Within PBEsol+D3, CdMg<sub>2</sub>O<sub>4</sub>Sn (Pm, #6) (at 4 GPa) (remark: doubtful: the cells may differ in a second way, such as a distortion that only some of them made, so their differences needn't come from the stated change) is found to have an average volume per atom of 12 Å³/atom.
Te<sub>3</sub>Y<sub>4</sub> (R-3m, #166) was studied in DFT (LDA), where its average volume per atom equals 29 Å³/atom.